{"compound": "α-cristobalite SiO2(101) with 4.9 single silanols per nm²", "system": "band of the antisymmetric C-H stretch of CH3 bonded to N (the lower in wavenumber of 2 such; 7 modes per cell) at the reacting site before the step O-Mo(NMe2)3* → O-MoH(NMe2)2* + MeN=CH2 (earlier: Mo(NMe2)4 binds at O-H and loses NMe2 as HNMe2), 1.6 nm² cell", "method": "r2SCAN+rVV10", "remark": "such values missed their lab check in r2SCAN+rVV10", "intensity-weighted band center in the harmonic approximation [1/cm]": 3018, "ν_anh (Morse estimate) [1/cm]": 2862, "harmonic band position after H → D exchange [1/cm]": 2236}